{"formula": "AuInTe2", "sg": "Pccm", "case": "sheet, 1 layer", "xc": "rVV10", "ionization potential [eV]": 5.6}
{"formula": "diamond-cubic Ge", "sg": "Fd-3m", "case": "Nb substituting for Ge, 1 in 32", "xc": "PBEsol", "density of states within about 0.4 eV of the Fermi level [states/eV per atom]": 0.198}
{"formula": "Ge4Si3", "sg": "Imm2", "case": "In substituting for Si (site 6 of 6), 1 in 12", "xc": "PBEsol", "substitution energy [eV]": 0.8}
{"formula": "W₂MoSi₅C₈", "sg": "R3m", "case": "Ge_C center (site 1 of 8), 12.5% Ge-doped", "xc": "r2SCAN", "lattice constant a [Å]": 3.095, "lattice constant c [Å]": 70.03, "mean distance from the doped site to its 3 nearest neighbours [Å]": 2.518, "change in volume per atom [%]": 7.095}